DFT results

S2 Se1 Sn1 Te1 V1 in Cm
functional: LDA
net magnetization: 0.15 μB/atom